DFT results

A surface Ga atom (bonded to 3 O, and to Cl of the adsorbate; 0.1 Å below the adsorbate-free surface's top heavy atom; one of 2 alike) beside the adsorbed product of the step TiCl4 → TiCl3* + Cl* on clean β-Ga<sub>2</sub>O<sub>3</sub>(010) surface (surface coverage 0.73 nm⁻²) was studied in r2SCAN ΔSCF on r2SCAN+rVV10 geometries (remark: its lab check passed, but had no case like this; the surface is metastable, as it has a lower form; its calibration, in a metal, may not carry over; the product may have lower forms), where its binding energy E<sub>b</sub> of the gallium 2p3/2 level with respect to the vacuum level of the surface without adsorbates (calibrated to one measured line) equals 1123.74 eV.
Lead replacing hafnium (Pb<sub>Hf</sub>) in m-hafnium oxide (charge +1, spin 1/2, about C1 symmetry, nucleus: O with 3 Hf at 2.04 to 2.16 Å, 2.66 Å from the atom with the most spin) was studied in DD-PBE0 on HSE06 geometries (remark: the sign means little, as η is near 1), where its C<sub>Q</sub>(¹⁷O) equals 1.06 MHz.
the reaction SiH3Cl* → SiH3* + Cl* on Si-terminated CoSi2(111) precovered with 2.7 Me-amd per nm² (1.49 nm² cell, Me-amd: N,N'-dimethylacetamidinate) was studied in optB88-vdW//rev-vdW-DF2 (remark: the same calculation in rev-vdW-DF2 missed its lab check on clean surfaces' barriers; the layer has a lower arrangement that the search missed; the saddle is mainly another motion than the bond's breaking), where its activation energy from the adsorbed reactant equals 0.77 eV.
Within harmonic transition-state theory on r2SCAN+rVV10//rev-vdW-DF2, MoO<sub>2</sub>Br<sub>2</sub>* dissociation to MoO<sub>2</sub>Br* + Br* on Al/Mo(321) with 5.4 Al atoms/nm² (slab cell with a surface area of 1.11 nm²) (remark: the same calculation in rev-vdW-DF2 missed its lab check on clean surfaces' barriers; it may split as it lands; may be too fast, as any rise to the separated fragments isn't counted) is found to have a log10 of the forward rate constant in s⁻¹ at 200 °C of 8.0, a log10 of the forward rate constant in s⁻¹ at 300 °C of 8.9 and a log10 of the forward rate constant in s⁻¹ at 400 °C of 9.5.
Within r2SCAN with HSE06 band edges, iridium replacing boron (Ir<sub>B</sub>) in Al<sub>7</sub>BN<sub>8</sub> [Cm, monoclinic] (ordered phase of the alloy) (remark: such peaks were too low in GaN) is found to have a luminescence band maximum for radiative capture of an electron by the defect with charge +1 of 2.42 eV.
H at a vacancy trap on the W sublattice of WSi<sub>2</sub> (tungsten disilicide) [I4/mmm, tetragonal] (H adjacent to 1 Si, relative to the defect-free crystal and gas-phase H<sub>2</sub>, pure W as reservoir for the removed W) was studied in PBEsol on rescaled r2SCAN geometries (remark: not checked against measurements; vacancy energies converge slowly with the cell's size in this crystal), where its solution energy E<sub>sol</sub> excluding zero-point energy equals 3.72 eV and its solution energy including r2SCAN zero-point energy equals 3.77 eV.
The band of the torsion of OH bonded to Si (one mode per cell) at the reacting site before the step O-HfI3* + NH3 → O-HfI2(NH2)* + HI (earlier: HfI4 binds at O-H and loses I as HI) on Q³ α-cristobalite SiO<sub>2</sub>(101) surface (4.9 SiOH nm⁻²) (1.6 nm² per periodic cell) was studied in PBEsol (remark: such values missed their lab check in r2SCAN+rVV10), where its harmonic wavenumber equals 477 1/cm.
The band of the antisymmetric deformation of CH3 bonded to Si (6 modes per cell) at the reacting site after the step O-H* + SiMe3(NMe2) → O-SiMe3* + HNMe2 on AlN(10-10) with 1 ML OH atop surface Al and 1 ML H atop surface N (one per site) (0.9 nm² per periodic cell) was studied in r2SCAN+rVV10 (remark: the product may have lower forms), where its lowest harmonic normal-mode frequency within the band equals 1433 1/cm and its ω<sub>harm</sub> (highest mode of the band) equals 1466 1/cm.